First-principles data

Compound, Case, Method, Remark, ¹⁷O quadrupolar coupling constant C_Q [MHz], Quadrupolar asymmetry parameter η_Q
low-density non-crystalline InGaZnO4 (mass density 5.24 g/cm³), "O atom (bonded to 1 In and 2 Ga; 2.78 Å from the defect) at interstitial H (charge +1; as a hydroxyl; nearest metals Ga at 2.3 Å, Zn at 2.5 Å, In at 2.6 Å, Ga at 2.8 Å and Zn at 3.4 Å)", DFT (r2SCAN), such values missed their lab check; a learned potential made the glass; includes a lasting rearrangement of the glass, 5.71, 0.62